Computed values

r2SCAN with HSE06 band edges predicts that Mg on La's site in La2O2Te [I4/mmm] has a transition level above valence band (0/-1) of 0.02 eV and a transition level below conduction band (0/-1) of 2.76 eV.
HSE06 predicts that the point defect Ca(Na) in antifluorite Na2Se [Fm-3m] has a transition level above valence band (+1/0) of 2.96 eV and a transition level below conduction band (+1/0) of 0.09 eV.